DFT results

crystal; case; functional; remark; initial-state ΔBE(O 1s) vs. the O mean in the defect-free film [eV]; initial-state chemical shift of the O 1s XPS binding energy from the same atom's defect-free value [eV]
amorphous InGaZnO4; "O atom (neighbours Ga at 1.79 Å (which has 4 O), Ga at 1.79 Å (4 O); 2.96 Å from the defect) at an O vacancy holding one H (charge +1; as H on metal; the missing O was bonded to 1 Ga and 2 Zn; nearest metals Zn at 1.9 Å, Zn at 2.1 Å, Ga at 2.1 Å, Zn at 2.8 Å and In at 3.3 Å)"; r²SCAN; "not checked against measurements; a learned potential made the glass; includes a lasting rearrangement of the glass; without the cell's charged background, about 0.2 eV higher per unit of positive charge; with the core hole its sign may differ"; -0.57; -0.94